We ran MACE-MPA-0 (machine-learned potential) on neutral Ga_Ni (next to 6 Ga, 1 Ge and 6 Ni) in Ni4Ga3Ge (R3, no. 146) (32-atom supercell, elemental reference states) and found that its formation energy is 1.63 eV.